formula & symmetry & system & theory & remark & result \\
\hline
In$_6$GaBi & P4/mmm & - & r2SCAN & - & electronic density of states near the Fermi level (within about 0.4 eV) 0.444 states/eV per atom \\
Zr$_4$In$_2$N & I4$_1$/amd & - & r2SCAN+SOC & - & electronic density of states near the Fermi level (within about 0.4 eV) 0.575 states/eV per atom \\
Ti$_2$ZnN MAX phase & - & aluminum-for-zinc substitution, 1-in-8 replacement & HSE06 & - & electronic density of states near the Fermi level (within about 0.4 eV) 0.329 states/eV per atom \\
U$_2$Co$_2$In & P4/mbm & zirconium-for-uranium substitution, 1-in-12 replacement & HSE06 & - & electronic density of states near the Fermi level (within about 0.4 eV) 0.744 states/eV per atom \\
Ti3Ga & Pm-3n & - & TASK & - & electronic density of states near the Fermi level (within about 0.4 eV) 1.159 states/eV per atom \\
RuIr$_2$Co & I$\bar{4}$m2 & - & HISS & - & electronic density of states near the Fermi level (within about 0.4 eV) 0.712 states/eV per atom \\
WAl$_{12}$ & Im$\bar{3}$ & sodium-for-aluminum substitution, 1-in-24 replacement & PBEsol & - & electronic density of states near the Fermi level (within about 0.4 eV) 0.398 states/eV per atom \\
Cu3Ge & P63/mmc & neutral N interstitial, 24-atom cell & HSE06 & - & electronic density of states near the Fermi level (within about 0.4 eV) 0.226 states/eV per atom \\
CrHfCN & P4/mmm & F substituting for C, 1 in 8 & PBEsol & - & electronic density of states near the Fermi level (within about 0.4 eV) 0.350 states/eV per atom; net μ$_{spin}$ per cell 0.003 Bohr magnetons \\
Ca$_3$Pt$_8$In & R3m & tin-for-indium substitution, 1-in-4 replacement & HSE06 & - & electronic density of states near the Fermi level (within about 0.4 eV) 0.401 states/eV per atom \\
BaSrAu3 & Amm2 & - & PBEsol & - & electronic density of states near the Fermi level (within about 0.4 eV) 0.447 states/eV per atom; mixing enthalpy with respect to Cmcm Ba$_2$Au$_3$ and Cmcm Sr$_2$Au$_3$ 5.992 meV atom⁻¹ \\
Nb$_2$VB$_6$ & R$\bar{3}$m & - & r2SCAN & - & electronic density of states near the Fermi level (within about 0.4 eV) 0.404 states/eV per atom; mixing enthalpy with respect to P6/mmm VB$_2$ and P6/mmm NbB$_2$ 29.68 meV atom⁻¹ \\
Au$_2$Ag & I4/mmm & platinum-for-silver substitution, 1-in-9 replacement & HSE06 & doubtful & electronic density of states near the Fermi level (within about 0.4 eV) 0.203 states/eV per atom \\
ZrV$_4$W & F$\bar{4}$3m & neutral vanadium-on-tungsten antisite defect, simulation box of 24 atoms & vdW-DF & - & electronic density of states near the Fermi level (within about 0.4 eV) 1.379 states/eV per atom \\
TiNi & Cmcm & - & mBEEF & - & electronic density of states near the Fermi level (within about 0.4 eV) 0.818 states/eV per atom \\
Mg$_8$LaSb$_6$ & R$\bar{3}$ & - & r2SCAN & - & electronic density of states near the Fermi level (within about 0.4 eV) 0.222 states/eV per atom \\